{"compound": "NaCl-type strontium sulfide", "system": "uniaxially strained by +1.6% along [111], zero transverse strain", "experiment": "unstrained SrS (NaCl structure, Fm-3m): smallest direct gap = 4.83 eV (2 K, at X)", "method": "HSE06", "calculated direct gap E_g,dir [eV]": 3.989}